Calculated properties

crystal  space group  system  functional  remark  result
CaF$_2$ (111) surface  -  reaction Ca* + 2 F* + SiI4(g) → Ca vacancy + CaFI(g) + SiFI3(g) at a top Ca atom (originally bonded to 7 F), cell area 1.52 nm²  ωB97M-V//r2SCAN+rVV10  r2SCAN+rVV10 missed its lab check on which materials etch  overall reaction energy per removed atom 5.65 eV
tantalum(III) nitride  Fm$\bar{3}$m  free-standing (100) slab, 0.44 nm thick,, 2-atomic-layer film with current flowing along [011] at 300 K  RPBE on rescaled r2SCAN geometries  not checked against measurements  ballistic conductance per unit width 10.3 G₀/nm; ballistic Landauer conductance per cross-sectional area G/A 1.80 ×10¹⁵ S/m²; ballistic conductance per unit area normalised by its bulk value 1.11; bulk-normalized conductivity (CRTA, same τ as bulk) 0.874
hydroxylated α-cristobalite SiO$_2$(101) (single silanols, 4.9 OH/nm²)  -  band of the Si-O stretch of OH bonded to Hf and Si (one mode per cell) at the reacting site after the step Hf-O-H* + HfCl4 → Hf-O-HfCl3* + HCl (earlier: HfCl4 binds at O-H and loses Cl as HCl, then H2O replaces the grafted group's Cl with OH, releasing HCl (three times)), simulation cell of 1.6 nm²  DFT (PBEsol)  not checked against measurements; the product may have lower forms; less sure, as it couples to atoms that were held; rough, from few k-points  IR intensity per cell summed over both in-plane directions 240 km/mol
amorphous-phase Ga$_2$O$_3$  -  O atom (bonded to 3 Ga; 2.81 Å from the defect) at an O vacancy holding two H (charge 0; as two H on metals; the missing O was bonded to 3 Ga; nearest metals Ga at 1.7 Å, Ga at 2.1 Å, Ga at 2.9 Å, Ga at 3.2 Å and Ga at 3.5 Å)  LAK on r2SCAN geometries  such values missed their lab check; a learned potential made the glass  ¹⁷O NMR quadrupolar coupling parameter C_Q 5.58 MHz
the reaction cyclo[C(CHCH2)CHCHCHCH]* → cyclo[C(CHCH)CHCHCHCH]* + H* on Ni/Si-terminated NiSi(010) (axes b < a < c)  -  -  rev-vdW-DF2  -  d$_{TS}$(C-H), breaking bond 1.75 Å; ν‡ (magnitude of the imaginary frequency, fixed slab) 934 cm-1; total net Bader charge of the adsorbed species in the TS geometry -2.14 e; ZPVE correction to the forward barrier height -0.19 eV
monoclinic hafnium(IV) oxide  P2$_1$/c  Ag replacing Hf ($\mathrm{Ag_{Hf}}$), charge 0, spin 1/2, about C1 symmetry, nucleus: O with 2 Hf at 2.07 to 2.10 Å and 1 O at 2.36 Å, with the most spin  DD-PBE0 on HSE06 geometries  -  a$_{iso}$(¹⁷O) -42.5 MHz; ¹⁷O anisotropic HFCC A$_{aniso}$ (A∥ = A$_{iso}$ + 2A_aniso) -117 MHz; e²qQ/h for ¹⁷O -13.0 MHz; Voronoi spin population of the atom 0.765 electrons
theta-Al2O3  C2/m  Hf on Al's site next to a vacancy of Al, charge -1, spin 1/2, on the Al site with 4 O at a mean 1.77 Å and the Al site with 6 O at a mean 1.93 Å, about Cs symmetry, nucleus: Al with 6 O at 1.84 to 1.97 Å, part of the defect, 3.48 Å from the atom with the most spin  r2SCAN on HSE06 geometries  -  quadrupole coupling constant C$_Q$(²⁷Al) 3.64 MHz; Voronoi spin population of the atom 0.000 electrons
elementary step MoO$_2$Br$_2$* + Al* ⟶ MoO$_2$Br* + AlBr* on Al-precovered Mo(321) at 5.4 Al per nm²  -  A = 1.11 nm²  r2SCAN+rVV10//rev-vdW-DF2  the same calculation in rev-vdW-DF2 missed its lab check on clean surfaces' barriers  transition-state energy relative to that on the clean surface, both referenced to the gas phase 1.75 eV
gaseous Zn4(C5H9O2)4(Et)4 in the saturated vapor over solid Zn4(C5H9O2)4(Et)4 (C5H9O2 has SMILES [O-]CC1CCCO1)  -  molecular crystal, space group I41/a, 2 formula units per primitive cell  rev-vdW-DF2  this method missed its lab check on differences between like compounds; melting and decomposition are ignored; this method overstates metal-organics' vapor pressures, on average over tenfold; this functional's sublimation energies depend on the pseudopotentials  mole fraction x at the 1 Torr vapor-pressure temperature 0.0023
zinc-blende GaAs  F-43m  Be on Ga's site next to Sn on Ga's site, in its lowest form at each charge  hybrid DFT (HSE06)  -  relaxation volume of the defect with charge 0 -2.6 Å^3; minimum dE_f/dε over defect orientations for biaxial tensile strain in the (001) plane, charge state 0 13 meV/%; largest (most positive or least negative) strain derivative of the formation energy among defect orientations, (001) biaxial tension, q = 0 15 meV/%; formation energy change per unit tensile strain under [110] uniaxial stress, defect charge 0 7 meV/%
the reaction RhCl(CO)2* → Rh(CO)2* + Cl* on Si-terminated MnP-type RhSi(011) (axes b < a < c) precovered with 20.2 Rh per nm²  -  1.58 nm² cell  rev-vdW-DF2  this method missed its lab check on clean surfaces' barriers; the surface itself rearranges; the clean surface's value is doubtful  transition-state energy relative to that on the clean surface, both referenced to the gas phase -1.42 eV
(110) slab in vacuum with 4 cation layers cleaved from bulk α-PbO$_2$-type TiO$_2$ (space group Pbcn)  -  Miller indices referred to a 4.5 × 5.5 × 4.9 Å cell, 3 H$_2$O adsorbed per 35 Å² surface cell on each side  r2SCAN on r2SCAN+rVV10 geometries  the same calculation in r2SCAN+rVV10 missed its lab check  surface energy per unit area (mean of both faces, relative to the crystal and free H2O at 0 K) -0.37 J/m2; binding energy per adsorbed H$_2$O relative to the pristine film (negative for favorable binding) -1.118 eV
a free-standing (101) film of 6 cation layers cut from tetragonal (P42/nmc) Hf0.5Zr0.5O2  -  indexed on a 3.6 × 3.6 × 5.2 Å cell, Hf and Zr in alternate planes, bare, doped with 2 Lu for Hf and 1 O vacancy per 45 Å² cell, dopants in the second cation layer  one-shot HSE06 on r2SCAN+rVV10 orbitals and geometries  not checked against measurements; the k-mesh can miss a band edge; 4f levels left out  ionisation energy I for the face near the dopant sites 6.85 eV; ionization energy at the surface far from the dopants 7.89 eV; dopant-side electron affinity 1.49 eV; electron affinity (EA) at the face farther from the dopants 2.53 eV; computed E$_g$ (counting any surface states) 5.36 eV
a-In–Ga–Zn–O with cation ratio In:Ga:Zn = 2:1:1  -  H atom (of a hydroxyl; nearest O at 0.971 and 2.05 Å; its O has Zn at 2.07 Å (which has 4 O), Zn at 2.07 Å (4 O), In at 2.45 Å (4 O)) at interstitial H (charge -1; as a hydroxyl; nearest metals Zn at 2.4 Å, Zn at 2.4 Å, Ga at 2.8 Å, In at 2.9 Å and Ga at 3.0 Å)  DFT (r2SCAN)  such values missed their lab check, which had only other elements; a learned potential made the glass; it may ionize in a larger cell; metals trap two of the electrons, and in HSE06 such forms are almost never as stable as charge +1  C_Q(²H) 0.280 MHz; electric field gradient asymmetry parameter 0.04
4H-carborundum  -  Mg–Mg complex ($\mathrm{Mg_{Si}}$–$\mathrm{Mg_{Si}}$), 4H polytype, charge +1, spin 5/2, on the hexagonal site of Si and the quasi-cubic site of Si, about Cs symmetry, nucleus: Si with 4 C at 1.84 to 1.88 Å, 3.89 Å from the atom with the most spin, mean of 2 alike  PBEsol on HSE06 geometries  not a gapped ground state in this method; the isotropic part lacks core polarization  isotropic ²⁹Si hyperfine parameter A$_{iso}$ 6.37 MHz; anisotropic ²⁹Si hyperfine constant b (A∥ = a + 2b) -0.21 MHz
a-In–Ga–Zn–O with cation ratio In:Ga:Zn = 10:1:1  -  O atom (neighbours Ga at 1.88 Å (which has 4 O), In at 2.10 Å (6 O), In at 2.25 Å (5 O), Zn at 2.44 Å (5 O); 3.33 Å from the defect) at an O vacancy (charge +2; the missing O was bonded to 3 In and 1 Ga; nearest metals Ga at 2.0 Å, In at 2.3 Å, In at 2.4 Å, In at 2.9 Å and In at 3.5 Å)  HSE06 ΔSCF on r2SCAN geometries  not checked against measurements; a learned potential made the glass; includes a lasting rearrangement of the glass; without the cell's charged background, about 0.2 eV higher per unit of positive charge  ΔBE(O 1s) relative to the O mean in the defect-free film 0.28 eV
zircon-type hafnium(IV) silicate  -  As at an interstitial site ($\mathrm{As_{i}}$), dopant-favourable growth limit, μ_As − μ_As(elemental) = 0 eV  r2SCAN with HSE06 band edges  a lower state may be missing; not checked against measurements  ΔE$_f$(q = +2) with the Fermi energy at the VBM 1.66 eV; ΔE$_f$(q = +1) with the Fermi energy at the VBM 4.79 eV; ΔE$_f$(q = 0) with the Fermi energy at the VBM 8.90 eV; ΔE$_f$(q = -1) with the Fermi energy at the VBM 13.00 eV; ΔE$_f$(q = -2) with the Fermi energy at the VBM 18.38 eV; ΔE$_f$(q = -3) with the Fermi energy at the VBM 23.14 eV
wurtzite gallium mononitride  -  Mg–Zn complex ($\mathrm{Mg_{Ga}}$–$\mathrm{Zn_{Ga}}$), charge 0, spin 1, about Cs symmetry, nucleus: Ga with 4 N at 1.91 to 1.96 Å, 3.88 Å from the atom with the most spin, mean of 2 alike  hybrid DFT (HSE06)  probably depends on the cell's size  ⁶⁹Ga nuclear quadrupole coupling eQV_zz/h -10.9 MHz; asymmetry parameter η 0.20; Voronoi spin population of the atom -0.001 electrons; site-projected net spin of s character (PAW sphere) -0.002 electrons; N$_d$↑ − N$_d$↓ in the atom's PAW sphere 0.004 electrons
(CH₃)₂NNH₂ adsorbed on the (111) face of rhodium already covered with 1.9 cyclopentadienyl ligands per square nanometer  -  simulation cell of 1.57 nm² in the surface plane  rev-vdW-DF2  this method missed its lab check on clean surfaces  energy of adsorption (negative = exothermic) -1.25 eV
HfO2/SiO2 on Si(110)  -  Hf atom (bonded to 5 O at 1.87 to 2.10 Å; 3.6 Å from the defect's centre; 4.0 Å into the amorphous HfO2 from the SiO2/HfO2 interface nearest the channel's lower face) at interstitial H (charge +1; 2.4 Å into the amorphous HfO2 from the SiO2/HfO2 interface nearest the channel's lower face) in a stack  hybrid DFT (HSE06)  one small model of the interface  q_Hf (IAO, ground state) 1.52 e
aqueous etch step in which HF breaks the Si-O bond of the Ga-silicate cluster Si(OH)$_3$-OGa(OH)$_2$(H$_2$O)  -  with 3 extra explicit water molecules and 1 M etchant, via an associative route  ωB97M-V/SMD//B3LYP-D4  this method missed its lab check; includes the metal's uptake of water; the metal may hold too few waters; forms with a further bridge, which can be much lower, were left out  relative electronic energy of the product complex (separated reactants set to zero) -81.7 kJ mol⁻¹
WSe$_2$ 6-layer stack, stacking order AbA CaC AbA CaC AbA BcB (bottom to top)  -  stacking listed bottom to top, anions in uppercase  rev-vdW-DF2  not checked against measurements  in-plane lattice constant held at the single-layer value 3.299 Å; Δφ (electrostatic potential in vacuum, above minus below) -53.7 mV; out-of-plane 2D polarisation (positive upwards) -0.475 pC/m
a-In–Ga–Zn–O with cation ratio In:Ga:Zn = 2:3:1  -  O atom (bonded to 3 In and 1 Zn; 2.74 Å from the defect) at an O vacancy (charge +2; the missing O was bonded to 3 In and 1 Ga; nearest metals In at 2.4 Å, In at 2.4 Å, In at 2.5 Å, Ga at 2.6 Å and Ga at 2.6 Å)  DFT (r2SCAN)  such values missed their lab check; a learned potential made the glass; includes a lasting rearrangement of the glass; the sign means little, as η is near 1  ¹⁷O NMR quadrupolar coupling parameter C_Q -2.54 MHz; electric field gradient asymmetry parameter 0.91
the reaction CHNH* → HCN* + H* on Al-terminated D023-ZrAl3(110)  -  -  r2SCAN+rVV10//rev-vdW-DF2  not checked against measurements  ΔE of reaction with adsorbates at infinite separation 0.21 eV